Computed values

θ-Ni2Si (P63/mmc) by PBEsol → density of electronic states g(E) within roughly 0.2 eV on either side of the Fermi level 0.555 states/eV per atom
LaFe2P2 (I4/mmm) by r2SCAN → density of electronic states g(E) within roughly 0.2 eV on either side of the Fermi level 0.694 states/eV per atom
Li2PtPdZn4 (R-3m), -3% uniaxial strain parallel to [11-20] by PBEsol → density of electronic states g(E) within roughly 0.2 eV on either side of the Fermi level 0.294 states/eV per atom, ΔE vs. the undeformed cell 0.889 meV per atom, uniaxial stress (+ tensile, − compressive) 0.288 GPa
RuCo3 (Pm-3m) by PBEsol → density of electronic states g(E) within roughly 0.2 eV on either side of the Fermi level 1.607 states/eV per atom, average Fermi velocity 2.733 10⁵ m/s, spin polarisation near the Fermi level -4.01 %, largest local magnetic moment (spin contribution) 1.030 μ_B
CdSnSe2 (P4mm) by r2SCAN+rVV10 → density of electronic states g(E) within roughly 0.2 eV on either side of the Fermi level 0.134 states/eV per atom
NbPbS2 (P63/mmc) by r2SCAN (remark: doubtful) → density of electronic states g(E) within roughly 0.2 eV on either side of the Fermi level 0.350 states/eV per atom
VS2, two-dimensional (2D) nanosheet by PBE (remark: doubtful) → density of electronic states g(E) within roughly 0.2 eV on either side of the Fermi level 0.673 states/eV per atom, largest local magnetic moment (spin contribution) 0.263 μ_B
Ba2RuNbO6 (P4/mmm), under 7.5 GPa pressure by LDA → density of electronic states g(E) within roughly 0.2 eV on either side of the Fermi level 0.429 states/eV per atom, spin polarisation near the Fermi level -2.82 %, largest local magnetic moment (spin contribution) 0.277 μ_B